First-principles data

- W$_{2}$B [I4/mcm], bismuth-on-tungsten substitution, 1 in 16: r2SCAN substitution energy 5.5 eV
- SrNb2O6 [P21/c], Se substituting for O (site 5 of 6), 1 in 24: PBEsol substitution energy 4.9 eV
- MgLa$_{2}$GeO$_{6}$ [R-3], niobium-on-lanthanum substitution, 1 in 8: SevenNet-0 (machine-learned potential) substitution energy 5.5 eV
- Mo$_{6}$GaSi [Pm-3], arsenic-on-silicon substitution, 1 in 4: PBEsol substitution energy 0.9 eV
- Ti$_{2}$GaN MAX phase, lead-on-titanium substitution, 1 in 16: r2SCAN+SOC substitution energy 5.3 eV
- Ga$_{4}$P$_{2}$AsSb [P222$_{1}$], tin-on-arsenic substitution, 1 in 4: MACE-MPA-0 (machine-learned potential) substitution energy 1.2 eV
- TiSiC$_{2}$ [P6$_{3}$mc], gallium-on-silicon substitution, 1 in 8: r2SCAN substitution energy 2.2 eV
- 1T-SnSe$_{2}$, germanium-on-selenium substitution, 1 in 18: HSE06 (remark: doubtful: it includes the strain energy of another functional's geometry) substitution energy 3.2 eV
- Al$_{2}$CO [I-42d], sulfur-on-oxygen substitution, 1 in 8: r2SCAN substitution energy 4.3 eV
- Mn$_{2}$CoPtNi$_{2}$Al$_{2}$ [P-4m2], iron-on-manganese substitution, 1 in 8: SevenNet-l3i5 (machine-learned potential) substitution energy 0.4 eV
- ZnO [P3m1], cadmium-on-zinc substitution (site 6 of 6), 1 in 18: HSE06 (remark: doubtful: it includes the strain energy of another functional's geometry) substitution energy 1.3 eV
- MgZrGa$_{6}$ [P4/mmm], cadmium-on-gallium substitution (site 2 of 2), 1 in 24: PBEsol substitution energy 0.4 eV